With DFT (PBEsol), we obtain for TaNb<sub>2</sub>CN<sub>2</sub> (Immm) an a of 3.118 Å, a cell length b of 4.398 Å, a unit-cell edge length c of 9.350 Å, a ρ of 10.54 g cm⁻³, an average distance from each atom to its closest neighbor of 2.179 Å and a min. internuclear distance of 2.167 Å.
With GFN1-xTB (tight binding), we obtain for Ge<sub>11</sub>Si (P1) a calculated electronic gap between occupied and empty levels of 0.000 eV.
Calculations on ordered BiBr<sub>0.5</sub>I<sub>2.5</sub> (Cm) with PBE+D3(BJ) yield a formation energy from the elements of -0.8 eV per atom.
Calculations on the (001) surface of alpha-Sr2VO4 (I4/mmm) (19.1 Å film) with DFT (PBEsol) yield a magnetic moment of 0.1 μB/atom.
With DFT-LDA, we obtain for the (100) surface of GeTiO4 (Cmmm) (9.6 Å film) an ionization potential (IP) of 7.8 eV.
With MEAM (force field), we obtain for CoCu (P-6m2) a K<sub>0</sub> of 197 GPa.
Calculations on Se substituting for N (next to 6 Nb) in TaNb2N3 (P-6m2) (1 in 12) with SevenNet-0 (machine-learned potential) yield a ΔE<sub>sub</sub> of 3.8 eV.
With DFT (PBE), we obtain for a neutral nitrogen-site vacancy in Hf<sub>2</sub>TiCN<sub>2</sub> (I4/mmm) (30-site supercell) a mean outward relaxation of the nearest neighbours around the defect of 0.054 Å and a maximum host-atom displacement of 0.080 Å.
With DFT-LDA, we obtain for ordered Sr<sub>0.5</sub>Ca<sub>0.5</sub>MgO<sub>4</sub> (P-1) a harmonic average of the effective mass of holes over crystal directions of 1.373 mₑ.
With DFT (PBE), we obtain for a (1 0 0)-oriented VW surface (Cmmm) (t<sub>film</sub> = 7.7 Å) an average distance from each atom to its closest neighbor of 2.572 Å, a distance between the top and bottom atomic planes of the slab of 5.888 Å and a min. internuclear distance of 2.541 Å.
With DFT (PBEsol), we obtain for ordered Ba<sub>0.5</sub>Sr<sub>0.5</sub>Hf<sub>0.5</sub>Ti<sub>0.5</sub>O<sub>3</sub> (Pmmm) a Voigt–Reuss–Hill shear modulus of 105.3 GPa, a Young's modulus (Voigt–Reuss–Hill average) of 263.2 GPa, an ω<sub>max</sub>(Γ) of the simulation cell of 789.2 cm⁻¹, a Voigt-Reuss-Hill Poisson ratio ν<sub>VRH</sub> of 0.250, a polycrystalline longitudinal sound velocity of 6.754 km/s and a polycrystalline shear wave velocity of 3.898 km/s.
Calculations on the (001) surface of rutile GeO2 (P42/mnm) (7.2 Å film) with r2SCAN meta-GGA yield an average distance from each atom to its closest neighbor of 1.825 Å, a distance between the top and bottom atomic planes of the slab of 6.060 Å and a min. internuclear distance of 1.784 Å.
With PW91, we obtain for a (0 0 1)-oriented C49 titanium disilicide surface (t<sub>film</sub> = 12.5 Å) a density of states within about 0.2 eV of the Fermi energy of 0.294 states/eV per atom.
With DFT-LDA, we obtain for a (11-20)-oriented ordered Sn<sub>0.25</sub>Si<sub>0.25</sub>Ge<sub>0.5</sub> surface (R3m) (film thickness: 4.1 Å, termination: H) an EA of 3.3 eV.
With DFT (PBE), we obtain for a lead dopant on a hafnium site in HfTiBN (R3m) (on 1 of 7 sublattice sites) a density of states within about 0.4 eV of the Fermi energy of 0.346 states/eV per atom.
Calculations on a 2D sheet of CdI2-type iron(II) iodide (thickness 1 layer) with DFT-LDA yield a density of states within about 0.2 eV of the Fermi energy of 1.262 states/eV per atom, a degree of spin polarisation around E<sub>F</sub> of -97.78 % and a largest atomic spin magnetic moment of 3.247 μ_B.
Calculations on the (100) surface of MgZn4S5 (Imm2) (3.8 Å film) with r2SCAN+D4 yield a calculated minimum direct band gap of 3.497 eV.
With r2SCAN meta-GGA, we obtain for an aluminum dopant on a lead site in a sheet of PbO (lead(II) oxide) (25% Al-doped) (remark: doubtful) an ionization potential (IP) of 2.7 eV.
Calculations on a neutral W vacancy (site 2 of 4) in W4SSe7 (P3m1) (36-atom cell) with DFT-LDA yield a cell spin magnetic moment of 0.091 μ_B and a largest atomic spin magnetic moment of 0.015 μ_B.
With DFT (PBEsol), we obtain for Na<sub>5</sub>LiCl<sub>4</sub>Br<sub>2</sub> (C2) a formation energy from the elements of -1.8 eV per atom.
With DFT (PBE), we obtain for Sr<sub>3</sub>Zr<sub>2</sub>SnO<sub>9</sub> (Cmmm) an ω<sub>max</sub>(Γ) of the simulation cell of 788.6 cm⁻¹.
With DFT (PBEsol), we obtain for a (1 1 0)-oriented chalcopyrite silver indium selenide surface (t<sub>film</sub> = 6.6 Å) a calculated minimum direct band gap of 1.518 eV. Experiment gives bulk AgInSe2 (I-42d) a band gap of 1.2 eV.
With r2SCAN meta-GGA, we obtain for a (11-20)-oriented film of ordered Cs<sub>0.5</sub>K<sub>0.5</sub>Br (film thickness ~7 Å) an EA of 1.1 eV.
Calculations on rock-salt TiN (Fm-3m) with DFT (PBEsol) (remark: doubtful: it includes the strain energy of another functional's geometry) yield a formation energy from the elements of -1.9 eV per atom. In the lab, it shows a formation enthalpy of -336.4 kJ/mol (298 K, nonstoichiometric compound).
Calculations on a (1 0 0)-oriented ordered Zr<sub>0.5</sub>Ti<sub>0.5</sub>Si surface (Pmn2<sub>1</sub>) (t<sub>film</sub> = 7.5 Å) with PET-OMat-S (machine-learned potential) yield a surface formation energy of 1.8 J/m2.
With r2SCAN meta-GGA, we obtain for Hf<sub>3</sub>Nb<sub>5</sub>C<sub>8</sub> (Amm2) a formation energy from the elements of -0.9 eV per atom.
Calculations on a (0 1 0)-oriented HfWO<sub>4</sub> surface (Cmmm) (t<sub>film</sub> = 6.9 Å) with PET-OMat-S (machine-learned potential) yield a surface formation energy of 1.0 J/m2.
Calculations on a (1 1 0)-oriented ZrTaC<sub>2</sub> surface (P4/mmm) (t<sub>film</sub> = 9.1 Å) with DFT (PBE) yield a density of states within about 0.2 eV of the Fermi energy of 0.212 states/eV per atom.
With DFT (PBE), we obtain for a (0 0 1)-oriented rock-salt cadmium sulfide surface (t<sub>film</sub> = 8.1 Å) (remark: doubtful) an E<sub>vac</sub> − E<sub>F</sub> of 5.1 eV. As measured, CdS (P63mc) has a work function of 4.7 eV.
Calculations on Pb substituting for Tl (site 2 of 3) in Tl6Sb5Bi (P-4m2) (1 in 12) with DFT (PBE) yield an a of 4.844 Å, a unit-cell edge length c of 20.58 Å, a mean distance between the dopant and its 4 nearest neighbours of 3.000 Å and a relative variation of the volume per atom of 1.022 %.
With revTPSS, we obtain for SnGe3 (P3m1) a density of states within about 0.4 eV of the Fermi energy of 0.126 states/eV per atom.
With r2SCAN+D3(BJ)-ATM, we obtain for a (0 0 1)-oriented MnP-type palladium monogermanide surface (Pnma) (t<sub>film</sub> = 9.3 Å) (remark: doubtful) a density of states within about 0.2 eV of the Fermi energy of 0.453 states/eV per atom.